{"compound": "monoclinic ScAu6In", "space_group": "C2/m", "method": "DFT (r2SCAN)", "real permittivity ε′ at 633 nm": -11, "imaginary part of the dielectric constant at a wavelength of 633 nm": 25}
{"compound": "tetragonal Ca2Pt4Zn3In", "space_group": "P-4m2", "method": "DFT (r2SCAN)", "real permittivity ε′ at 633 nm": -11, "imaginary part of the dielectric constant at a wavelength of 633 nm": 17}
{"compound": "rhombohedral WPd4", "space_group": "R-3m", "method": "DFT (r2SCAN)", "real permittivity ε′ at 633 nm": -17, "imaginary part of the dielectric constant at a wavelength of 633 nm": 27}
{"compound": "orthorhombic Dy7Ir2Te2", "space_group": "Imm2", "method": "DFT (r2SCAN)", "real permittivity ε′ at 633 nm": 0.94, "imaginary part of the dielectric constant at a wavelength of 633 nm": 12}
{"compound": "tetragonal BaIr2GaB", "space_group": "I4mm", "method": "DFT (r2SCAN)", "real permittivity ε′ at 633 nm": 5.6, "imaginary part of the dielectric constant at a wavelength of 633 nm": 13}
{"compound": "orthorhombic CoRhAs", "space_group": "Pnma", "method": "DFT (r2SCAN)", "real permittivity ε′ at 633 nm": 5.2, "imaginary part of the dielectric constant at a wavelength of 633 nm": 20}
{"compound": "hexagonal NbPdSn", "space_group": "P63/mmc", "method": "DFT (r2SCAN)", "real permittivity ε′ at 633 nm": 2.6, "imaginary part of the dielectric constant at a wavelength of 633 nm": 15}
{"compound": "hexagonal V4AuZnC2", "space_group": "P-6m2", "method": "DFT (r2SCAN)", "real permittivity ε′ at 633 nm": 5.0, "imaginary part of the dielectric constant at a wavelength of 633 nm": 29}